Q: What does DD-RSH-CAM give for substitutional Er on the Mo site in 2H-MoSe₂?
A: The nearest-neighbor Er-Se distance (charge state 0) is 2.69 Å, the magnitude of the Er displacement from its lattice site for defect charge 0 is 0.01 Å, the nearest-neighbor Er-Se distance (charge state -1) is 2.69 Å, the magnitude of the Er displacement from its lattice site for defect charge -1 is 0.02 Å, the nearest-neighbor Er-Se distance (charge state -2) is 2.69 Å and the magnitude of the Er displacement from its lattice site for defect charge -2 is 0.03 Å.